First-principles data

PBEsol gives TaVO₅ (I4mm) (P = 5 GPa) a calculated direct band gap of 0.200 eV.
r2SCAN+rVV10 predicts that Cu₂NiPb (Fm3̄m) has a calculated band gap of 0.00 eV.
PBEsol predicts that In4GaP5 (Imm2) (+3% uniaxial strain along [001], other dimensions held) has a hole effective mass (harmonic mean over directions) of 0.104 m_0, an elastic strain energy of 6.589 meV/atom and a stress along the uniaxial loading direction (positive for tension) of 2.922 GPa.
LDA predicts that LiInO2 (P4/nmm) (remark: doubtful) has a hole effective mass (harmonic mean over directions) of 2.616 m_0.
LDA predicts that Cr₂SiO₄ (chromium(II) orthosilicate) (Fddd) (uniaxial strain ∥ [001]: -1.5%) has a maximum site-projected spin moment of 3.398 Bohr magnetons.
PBE gives Fe₃CoMn₃ (Cm) (+1% biaxial strain in (100), no Poisson relaxation) (remark: doubtful) a DOS within ~0.2 eV of EF of 1.572 states/eV per atom.
GLLB-SC gives GeSi3O8 (P-4m2) a calculated band gap of 8.18 eV.
Experimentally, WS2 (P63/mmc) has a Young's modulus of 302.4 GPa (monolayer). rev-vdW-DF2 predicts that 3R-tungsten disulphide (R3m) has a G_VRH of 42.31 GPa, a Hill-averaged Young's modulus of 102.5 GPa, a C11 of 244.4 GPa, a C12 of 54.64 GPa and a C13 of 13.82 GPa.
PBEsol predicts that GeSi11 (Pmm2) (+3% uniaxial strain along [010], other dimensions held) (remark: doubtful: the gap is so narrow that the bands may be inverted) has an electron band mass of 0.29 m_0.
PBE gives TiMo2 (Fmmm) (+1% uniaxial strain along [010]) a length of lattice vector a of 3.145 angstrom, a cell length b of 4.615 angstrom, a length of lattice vector c of 13.21 angstrom, a D_calc of 8.304 g cm⁻³, an average nearest-neighbor distance ⟨dNN⟩ of 2.686 angstrom and a smallest first-neighbour distance of titanium of 2.727 angstrom.
r2SCANh gives PbZrO3 (I4/m) (on the lattice of PbTiO3) a calculated band gap of 3.00 eV.
PBE predicts that GaAl6As6P (R3m) has an E_form of -0.48 eV atom⁻¹.
PBEsol gives NaLi₃H₈N₄ (C2) (P = 4.5 GPa) a wavenumber of the lowest-lying optical phonon at the Brillouin zone centre (negative if imaginary) of 87.10 cm-1.
PBE gives NbSiC₂ (P3m1) a DOS within ~0.4 eV of EF of 0.223 states/eV per atom.
SCAN predicts that Y₃GaC (Pm3̄m) (remark: doubtful) has a DOS within ~0.2 eV of EF of 0.145 states/eV per atom.
PET-OMat-S (machine-learned potential) gives GaAlSbBi (P3m1) (-1.5% (0001) biaxial strain) a wavenumber of the lowest-lying optical phonon at the Brillouin zone centre (negative if imaginary) of 34.48 cm-1.